Simulation summary

- trigonal B2AsSb [P3m1]: HSE06 hybrid DFT computed band gap 1.21 eV
- Mo2CoS4 [C2/m], (100) surface, 5.6 Å film: RPBE (remark: doubtful: it includes the strain energy of another functional's geometry) surface energy 2.28 J/m²
- In2AlGaP4 [Cm]: GFN1-xTB (tight binding) bulk modulus 71 GPa
- cubic Eu3Ni4In4 [I-43m], zinc-for-nickel substitution, 25% Zn: GGA-PBEsol net spin moment of the cell 21.23 μB, largest spin moment on one atom 6.578 μB